rhombohedral ordered InP0.5Sb0.5 [R3m, #160] was studied in DFT-PBEsol, where its average volume per atom equals 29.8 Å^3/atom.